Crystal, System, Theory, Remark, Potential energy (relative to the slab at rest and the projectile far away) [eV]
CH3-functionalized amorphous SiO2 (4.1 Si-CH3 per nm²), "one impact of a neutral 25 eV Ar atom, incident along the normal, aimed at a point 0.1 Å from the middle of the widest gap between the top atoms, on a line that passes 1.83 Å from O 1.7 Å below the top and 1.53 Å from O 2.5 Å below the top, slab at 0 K, at the moment of the greatest force on the projectile", r2SCAN+rVV10 on r2SCAN geometries, "not checked against measurements; one trajectory, not a mean; a learned potential made the glass", 11.62